A vacancy on the O sublattice complexed with a Ca dopant on a Hf site in monoclinic hafnium dioxide (3-fold Hf-coordinated O site, mean distance 2.08 Å, total magnetic moment 0 μB for q = +2 and 1 μB for q = +1, metastable configuration for q = +1) was studied in HSE06 (remark: one charge is never the lowest (negative U); such barriers missed their lab check, and real ones can be far lower), where its Marcus-theory energy barrier to electron capture, initial charge +2 equals 0.09 eV.